At the CCSD(T)//ωB97X-D3(BJ) level, V–Br bond cleavage on electron attachment to gas-phase VBr giving Br⁻ and neutral V (remark: not checked against measurements; a ground state's spin is unsure) shows a thermochemical threshold energy at 0 K of 0.29 eV.
According to PBEsol ΔSCF on r²SCAN+rVV10 geometries, an O atom (in C4H10AlO4; bonded to 2 O) of the adsorbed product of the step O-AlMe(OiPr)* + O3 → O-AlMe(OCMe2-OOOH)* (earlier: AlMe2(OiPr) monomer binds at O-H and loses Me as CH4) on α-cristobalite SiO2(101) slab with single (Q3) silanols at a coverage of 4.9 nm⁻² (coverage 0.61 per nm²) (remark: not checked against measurements; the product may have lower forms; less sure, as electrons probably drifted into a level that the hole pulls down) has a core-level O 1s binding-energy shift (relative to O bonded to 2 O in gaseous O3) of -6.93 eV.
According to scalar-relativistic MP2, an isolated pair of neutral Cu and As atoms (lowest electronic state found, head-on collision, by centre-of-mass energy) (remark: not checked against measurements) has a distance of closest approach (at 1 eV) of 1.692 Å, a distance of closest approach (at 3 eV) of 1.606 Å, a distance of closest approach (at 10 eV) of 1.439 Å, a distance of closest approach (at 30 eV) of 1.236 Å, a distance of closest approach (at 100 eV) of 0.997 Å and a distance of closest approach (at 300 eV) of 0.792 Å.
At the DFT (r2SCAN) level, the hcp Ru(0001) / C2/m Al8Mo3(010) junction (listed from the bottom up, matched at 14:1 surface cells, strained by up to 2.4%, each crystal's close-packed rows turned from the last one's by 9°) (remark: an idealized interface) shows an interlayer spacing (between the lower Ru and the upper Al8Mo3) of 2.18 Å, a shortest Ru-Al distance (between the lower Ru and the upper Al8Mo3) of 2.42 Å and a shortest Ru-Mo distance (between the lower Ru and the upper Al8Mo3) of 2.41 Å.
At the LAK on r²SCAN geometries level, an O atom (bonded to 1 Ga and 2 Zn at 1.85 to 1.97 Å) in amorphous InGaZnO4 (cooled at 270 K/ps) (defect-free, quenched sample 1) (remark: such values missed their lab check; a learned potential made the glass; the sign means little, as η is near 1) shows a quadrupole coupling C_Q of ¹⁷O of 4.96 MHz.
According to transition-state theory on optB88-vdW//r²SCAN+rVV10 (no better than guessing on published processes), the initial uptake of RuO4 after the inhibitor C6H6 (100 Pa; a layer with a one-molecule gap in each cell wherever it stays) on adsorbate-free Ru(0001) against model SiOCH (methylated a-SiO2, 2.8 Si-bound CH3 and 1.4 OH per square nanometre) (precursor at 10 Pa) (remark: r2SCAN+rVV10 missed its lab check on sticking probabilities; first steps on ideal surfaces, not a film's selectivity; one patch of a glass that a learned potential made; the slab may have a lower form; this approach missed its lab check on selectivity; uptake on Ru(0001) may be too high; uptake on SiOCH may be too low) has a log10 of the uptake rate on Ru(0001) over that on SiOCH (150 °C) of 12.0.
According to r²SCAN ΔSCF on r²SCAN+rVV10 geometries, a surface Al atom (bonded to 5 O, and to N of the adsorbate; 1.8 Å below the adsorbate-free surface's top heavy atom) beside intact adsorbed NMe3 on amorphous Al2O3 with 7.2 OH per nm² (coverage 0.90 per nm²) (remark: one small patch, and a learned potential made the glass; the surface is metastable, as it has a lower form; its calibration, in a metal, may not carry over) has a core-level Al 2p3/2 binding energy (from the vacuum level of the adsorbate-free surface, calibrated to one measured line) of 79.78 eV.
At the rev-vdW-DF2 level, *CH3N(C)CH2C + *O → *CH3N(C)CHC + *OH on Ni(111) (remark: not checked against measurements) shows a reaction energy (each species adsorbed separately) of 0.20 eV.
At the LAK level, tetragonal Hf2Si (hafnium silicide) [I4/mcm, no. 140] (remark: not checked against measurements) shows a Fermi surface area summed over both spins of 14.4 Å⁻², a mean Fermi velocity of 5.74 ×10⁵ m/s and a density of states at the Fermi level of 0.347 states/(eV atom).
According to r²SCAN+rVV10, one Ti atom on substrate-free monolayer 1H-MoS2 with an isolated O_S point defect in the top S sublayer (remark: not checked against measurements; assumes that the spin changes freely) has a barrier to pass through the sheet from where it lands (from above) of 2.68 eV and a barrier to pass through the sheet from where it lands (from below) of 1.76 eV.
At the RPBE//r²SCAN+rVV10 level, the reaction GaCl3(g) → GaCl2* + Cl* (dissociative adsorption) at two neighbouring top atoms (bare Si and bare Si) on Si(111) with H termination away from the reaction site (1.15 nm² cell) (remark: not checked against measurements) shows a reaction energy (from the separated reactants to the product) of -2.26 eV.
At the a mean-field microkinetic model on optB88-vdW//rev-vdW-DF2 (worse than guessing on published processes) level, thermal (plasma-free) ALD of Ir on Ir(111), IrCl(CO)3 + H2 chemistry (doses: 10 Pa for 2 s then 100 Pa for 10 s, with 5 s purges) (remark: this model missed its lab check; the model has no sink for the precursor's carbon, so any that stays limits growth; unlimited, CVD-like growth from an endless supply of gas) shows a net Ir growth per cycle (300 °C) of 41 atoms/nm² and a net Ir growth per cycle (400 °C) of 2000 atoms/nm².
At the rev-vdW-DF2 level, an ordered monolayer of the thiol C2H6S (R-SH → RS* + ½ H2, R = ethyl) on pristine Au(111) (5.49 molecules per nm², 2 per cell) (remark: this kind of calculation missed its lab check; without the metal adatoms that real thiolates bind; such changes were mostly too negative; without the herringbone reconstruction) shows a change in work function on coating of -1.51 eV.
At the RPBE//rev-vdW-DF2 level, the reaction C5H6* → C5H5* + H* on the Ru(10-15) surface shows an activation barrier from the adsorbed reactant of 0.61 eV and an energy of the transition state relative to the gas-phase reactant of -1.01 eV.
At the DFT (r2SCAN) level, the (311) twin boundary in rutile SnO2 shows a shortest O-O distance of 2.57 Å, a shortest O-Sn distance of 1.94 Å and a shortest Sn-Sn distance of 2.90 Å.
According to r²SCAN+rVV10, a free-standing (101) slab of polar orthorhombic (Pca21) Hf0.5Zr0.5O2 with 8 cation layers (polar axis c, Hf and Zr in alternate planes, bare) (remark: not checked against measurements) has an effective coordination number in cation layer 1 (counted from the polarization's positive face) of 5.2, an effective coordination number in cation layer 2 (counted from the polarization's positive face) of 6.6, an effective coordination number in cation layer 3 (counted from the polarization's positive face) of 6.7, an effective coordination number in cation layer 4 (counted from the polarization's positive face) of 6.6, an effective coordination number in cation layer 5 (counted from the polarization's positive face) of 6.5 and an effective coordination number in cation layer 6 (counted from the polarization's positive face) of 6.5.
At the transition-state theory on optB88-vdW//r²SCAN+rVV10 level, the reaction Mo(PhEt)2 → C16H19Mo* + H* (by C-H scission; Mo(PhEt)2 = bis(ethylbenzene)molybdenum) at a full inhibitor layer of (dimethylamino)trimethylsilane (bound by SiMe3(NMe2) → SiC5H14N* + ½ H2; 2.0 per nm²) on bare Mo(110) surface (1.54 nm² cell, gas at 10 Pa) (remark: not checked against measurements; an unconfirmed saddle; with estimated vibrations) shows a Arrhenius activation energy of the reaction from the adsorbed state (250 °C) of 1.16 eV, a log10 of the rate constant of the reaction from the adsorbed state in s⁻¹ (250 °C) of 1.3 and a log10 of the reverse rate constant in s⁻¹ (250 °C) of 1.1.
According to transition-state theory with Eckart tunneling on CCSD(T)//ωB97X-D3(BJ), the gas-phase reaction CH3CH2SH + Si(NH2)4 → NH3 + Si(NH2)3(SCH2CH3) (second reactant: a molecular model of an amino group; surface modeled: silicon nitride) (remark: not checked against measurements; part of the path wasn't followed, so the barrier may be higher) has a log10 of the rate constant in cm³ molecule⁻¹ s⁻¹ (100 °C, high-pressure limit) of -26.9, a log10 of the rate constant in cm³ molecule⁻¹ s⁻¹ (200 °C, high-pressure limit) of -24.4, a log10 of the rate constant in cm³ molecule⁻¹ s⁻¹ (300 °C, high-pressure limit) of -22.7 and a log10 of the rate constant in cm³ molecule⁻¹ s⁻¹ (400 °C, high-pressure limit) of -21.5.
At the LC-ωPBE-D3(BJ)/SMD//B3LYP-D4 level, Si–N bond scission by NH4⁺/HF2⁻ in water for the Si(NH2)2F-NHSiH3 cluster model of silicon nitride (3 further explicit waters, etchant at 1 mol/L, its parts already together, an alternative to the lowest path found, associative path) (remark: this method missed its lab check; ωB97M-V's Si-N barriers are far below those from measured etch rates) shows a Gibbs energy barrier at 25 °C (largest rise from the reactants or any minimum reached first) of 42.4 kJ/mol.
At the hybrid DFT (HSE06) level, a Se dopant on an O site (Se_O) in monoclinic HfO2 (on the O site with 4 Hf neighbours at a mean 2.20 Å, net spin 1 μB at charge +5 and 0 μB at charge +4) (remark: it has rearranged away from the named sites; one charge is never the lowest (negative U); an unsure charge correction; such values missed their lab check) shows a relaxation energy (charge +5, from the geometry of charge +4) of 0.80 eV, a Huang Rhys factor (charge +5, from the geometry of charge +4) of 23, an effective phonon energy (charge +5, along the +5/+4 configuration coordinate) of 26 meV, a relaxation energy (charge +4, from the geometry of charge +5) of 0.95 eV, a Huang Rhys factor (charge +4, from the geometry of charge +5) of 27 and an effective phonon energy (charge +4, along the +5/+4 configuration coordinate) of 29 meV.
According to ωB97M-V/SMD//B3LYP-D4, the aqueous cleavage of the Si-N bond of Si(NH2)2F-NHSiH3 (a cluster model of silicon nitride) by acetic acid (3 further explicit waters, etchant at 1 mol/L, associative path) (remark: this method missed its lab check) has a Gibbs energy of the fourth transition state relative to the separated reactants (Si-O forms, 25 °C) of -13.9 kJ/mol, a Gibbs energy of the fourth intermediate relative to the separated reactants (adduct, 25 °C) of -42.1 kJ/mol, a Gibbs energy of the fifth intermediate relative to the separated reactants (adduct, 25 °C) of -5.9 kJ/mol, a Gibbs energy of the sixth transition state relative to the separated reactants (H transfer, 25 °C) of -1.8 kJ/mol, a Gibbs energy of the sixth intermediate relative to the separated reactants (adduct, 25 °C) of -11.0 kJ/mol and a Gibbs energy of the seventh transition state relative to the separated reactants (Si-N breaks, 25 °C) of 3.5 kJ/mol.
According to harmonic transition-state theory on optB88-vdW//rev-vdW-DF2, the reaction W((CH3)3CN)* → W(CH3C(CH2)(CH3)N)* + H* on W(110) (remark: the same calculation in rev-vdW-DF2 missed its lab check on barriers; the barrier may be far too high, as the path may not begin at the reactant's lowest pose) has a log10 of the backward rate constant in s⁻¹ (300 °C, per site at unit coverages) of -0.3.
According to ωB97M-V//ωB97X-D3(BJ), gaseous Hmmp (name: 1-methoxy-2-methyl-2-propanol) has a vertical ionization energy of 10.00 eV and an adiabatic ionization energy of 8.73 eV.
At the r²SCAN+rVV10 on rev-vdW-DF2 geometries level, an ordered monolayer of the amine C4H11N (R-NH2 → RNH2*, R = butyl) on bare anatase TiO2(101) (remark: not checked against measurements; a small difference, which magnifies errors) shows a reaction energy per added molecule (on going from 2.58 to 3.45 per nm², negative if favourable) of -1.5 eV and a reaction energy per added molecule (on going from 3.45 to 5.17 per nm², negative if favourable) of -1.3 eV.
According to DD-PBE0, interstitial F in amorphous Ga-Zn oxide (Ga:Zn = 1:2) (at a site where it rests at charge -1 as a fluoride ion, with F bonded to Zn at 2.04 Å, Zn at 2.11 Å, Zn at 2.15 Å, Fermi level at the conduction band minimum, against ½F2) (remark: a learned potential made the glass; not checked against measurements; one site in one model) has a formation energy (charge -1) of -4.14 eV.
At the DLPNO-CCSD(T)/CBS//B3LYP-D4 plus ωB97M-V/SMD solvation level, the aqueous-phase reaction between HF and GeH(OH)(SiH3)2 forming H2 and GeF(OH)(SiH3)2 (undissociated molecules at 1 mol/L in pure water, no explicit solvent) (remark: checked against only a few measurements; the continuum hydrates HF too weakly) shows a Gibbs energy of reaction at 25 °C of -39.5 kJ/mol.
At the rev-vdW-DF2 level, Ti_6 on single-layer WSe2 (lowest form found, unreacted with the surface) (remark: the same calculation in r2SCAN+rVV10 missed its lab check; rests on an intact structure that is metastable against reacting with the surface) shows a binding energy per atom against isolated adatoms (positive if bound) of 1.77 eV, an energy to detach one atom as an isolated adatom of 2.38 eV, an energy per atom relative to the bulk metal of 1.84 eV, a binding energy per atom against free atoms (positive if bound) of 3.54 eV, an energy to split into adsorbed clusters of 4 and 2 atoms of 3.14 eV and an energy to split into adsorbed clusters of 3 and 3 atoms of 1.69 eV.
At the ωB97M-V//ωB97X-D3(BJ) level, the gas-phase dissociation FeOF⁻ → FeO⁻ + F (remark: not checked against measurements; unsure, as CCSD(T) disagrees; spin-contaminated) shows a dissociation energy at 0 K of 5.87 eV.
At the DFT (r2SCAN) level, a Zr-vacancy complex (Zr_Rh–V_Rh) in face-centered cubic Rh (in the lowest form on its migration path) (remark: the same calculation in PBEsol missed its lab check) shows a relaxation volume of 1.1 Å³.
According to DFT (r2SCAN), an O atom (neighbours Zn at 2.02 Å (which has 5 O), In at 2.13 Å (5 O), In at 2.17 Å (6 O), In at 2.18 Å (6 O); 2.68 Å from the defect) at interstitial H (charge 0; as H on metal; nearest metals In at 2.0 Å, In at 2.1 Å, Zn at 3.1 Å, In at 3.2 Å and In at 3.5 Å) in amorphous In-Zn oxide (In:Zn = 5:1) (remark: a learned potential made the glass; the structure isn't a minimum in HSE06; this form is never the stable one in HSE06) has a net s spin on the atom (in its PAW sphere) of 0.001 electrons and a net p spin on the atom (in its PAW sphere) of 0.053 electrons.
According to binary-encounter-Bethe (BEB) theory on Hartree-Fock orbitals with an ωB97M-V threshold, gaseous VI2 (name: vanadium diiodide) (remark: not checked against measurements; its ionization threshold is unsure; Hartree-Fock's electronic state may differ from DFT's) has a total electron-impact ionization cross section at 10 eV of 0.657 Å², a total electron-impact ionization cross section at 12 eV of 2.68 Å², a total electron-impact ionization cross section at 15 eV of 5.84 Å², a total electron-impact ionization cross section at 20 eV of 9.61 Å², a total electron-impact ionization cross section at 30 eV of 13.4 Å² and a total electron-impact ionization cross section at 50 eV of 15.1 Å².
At the HISS level, N_O in amorphous In-Ga-Zn-O (In:Ga:Zn = 1:4:1) (at an O site originally bonded to Ga at 1.81 Å, Ga at 1.91 Å, In at 2.12 Å, Fermi level at the conduction band minimum, against ½N2 and ½O2) (remark: a learned potential made the glass; not checked against measurements, and a related check on crystals missed; a single hole may be bound too weakly; one site in one model) shows a formation energy (charge 0) of 4.71 eV.